formula & symmetry & case & theory & surface energy [J/m2] \\
\hline
I1 Li1 O3 (110) & Pnma, No. 62 & - & r2SCAN meta-GGA & 0.3 \\
O8 Sn1 Zr3 (100) & P$\bar{4}$m2, No. 115 & - & r2SCAN meta-GGA & 1.2 \\
Lu3Ag2Zn2 & I4/mmm & (105) surface & r2SCAN meta-GGA & 1.4 \\
Hf1 O6 Pb2 (110) & P4$_2$/mnm, No. 136 & - & r2SCAN meta-GGA & 1.0 \\